Simulation summary

| compound | case | theory | remark | theoretical energy gap change due to doping, between the band edges of host character [eV] |
|---|---|---|---|---|
| 2H-WS2 (P63/mmc) substitutionally doped with molybdenum to 7.7×10²⁰ cm⁻³ (4.17% of the tungsten sites) | periodically doped bulk layered solid, neutral dopants, cell held at the pristine r2SCAN+rVV10 size and shape, no spin-orbit interaction | HSE06 on r²SCAN+rVV10 geometries | this method missed its lab check | -0.004 |
| ZnTe (F-43m) with 6.25% of the Zn atoms replaced by Na (1.1×10²¹ cm⁻³) | without spin-orbit coupling, r2SCAN+rVV10 cell size and shape kept as before doping, periodically spaced neutral dopants | r²SCAN | the same calculation in HSE06 missed its lab check | 0.044 |
| Ti-doped Ge (Fd-3m, 3.4×10²⁰ cm⁻³, 0.781 at.% substitutional Ti) | neutral dopants in a periodic supercell, undoped r2SCAN lattice parameters, without SOC, CBM taken at L | r²SCAN | the same calculation in HSE06 missed its lab check; other states lie between the host-like edges; the band edge that is followed isn't the host's outermost in this method | 0.110 |
| InSb (F-43m) with Sn on 3.12% of the Sb sites (4.5×10²⁰ cm⁻³) | periodic array of neutral dopants, at the undoped r2SCAN+rVV10 lattice, no spin-orbit coupling | HSE06 on r²SCAN geometries | this method missed its lab check | -0.039 |
| InP (F-43m) with 6.25% of the In atoms replaced by Y (1.2×10²¹ cm⁻³) | without spin-orbit coupling, r2SCAN+rVV10 cell size and shape kept as before doping, periodically spaced neutral dopants | r²SCAN | the same calculation in HSE06 missed its lab check | 0.261 |
| F-43m InP host with boron incorporated at 1.56% of the indium lattice positions (3.1×10²⁰ cm⁻³) | without spin-orbit coupling, r2SCAN+rVV10 cell size and shape kept as before doping, periodically spaced neutral dopants | LAK on r²SCAN geometries | the same calculation in HSE06 missed its lab check | -0.122 |
| P-4m2 phase of GaAlAs2 with carbon substituted for 1.56% of its arsenic atoms (3.4×10²⁰ dopants per cm³) | chemically ordered alloy, periodic neutral impurities, r2SCAN lattice of the undoped host, spin-orbit coupling neglected | r²SCAN | the same calculation in HSE06 missed its lab check | -0.021 |
| 2H-MoS2 (P63/mmc) substitutionally doped with technetium to 7.7×10²⁰ cm⁻³ (4.17% of the molybdenum sites) | bulk layered crystal, periodic neutral dopants, undoped r2SCAN+rVV10 lattice, site symmetry mm2, no SOC | TASK on r²SCAN+rVV10 geometries | not checked against measurements; another form is close in energy, and other methods may prefer it; other states lie between the host-like edges; the band edge that is followed isn't the host's outermost in this method | 0.037 |
| F-43m CdTe host with lithium incorporated at 3.12% of the cadmium lattice positions (4.5×10²⁰ cm⁻³) | without spin-orbit coupling, r2SCAN+rVV10 cell size and shape kept as before doping, periodically spaced neutral dopants | TASK on r²SCAN geometries | the same calculation in HSE06 missed its lab check | 0.066 |
| 2H-MoS2 (P63/mmc) with I on 2.08% of the S sites (7.7×10²⁰ cm⁻³) | bulk layered crystal, periodic array of neutral dopants, at the undoped r2SCAN+rVV10 lattice, no spin-orbit coupling | LAK on r²SCAN+rVV10 geometries | not checked against measurements; its carriers are neither clearly free nor bound | -0.067 |
| P-4m2 phase of InAlP2 with silicon substituted for 3.12% of its indium atoms (3.4×10²⁰ dopants per cm³) | chemically ordered alloy, periodic neutral impurities, r2SCAN lattice of the undoped host, spin-orbit coupling neglected | LAK on r²SCAN geometries | the same calculation in HSE06 missed its lab check | -0.059 |
| Zn2SnO4 (P4122) doped with Hf on 6.25% of the Sn sites (7.7×10²⁰ cm⁻³) | periodic dopants in the neutral charge state, lattice vectors of the r2SCAN-relaxed undoped host, spin-orbit effects omitted | TASK on r²SCAN geometries | the same calculation in HSE06 missed its lab check | 0.084 |
| InGaZnO4 (space group R3m) doped with 1.4×10²¹ cm⁻³ Mn on 11.1% of the In sites | crystal with separate Ga and Zn layers, neutral dopants in a periodic supercell, undoped r2SCAN lattice parameters, without SOC | TASK on r²SCAN geometries | not checked against measurements; other states lie between the host-like edges | 0.094 |
| Zn2SnO4 (P4122) with Mo on 6.25% of the Zn sites (1.5×10²¹ cm⁻³) | periodic array of neutral dopants, site beside 6 O, at the undoped r2SCAN lattice, no spin-orbit coupling | r²SCAN | the same calculation in HSE06 missed its lab check | 0.091 |
| InSb (F-43m) with Cd on 1.56% of the In sites (2.3×10²⁰ cm⁻³) | periodic array of neutral dopants, at the undoped r2SCAN+rVV10 lattice, no spin-orbit coupling | r²SCAN | the same calculation in HSE06 missed its lab check | -0.004 |